Computed values

At the HSE06 level, Hf4CoP [P4/mcc] shows a calculated E_gap of 0.0 eV.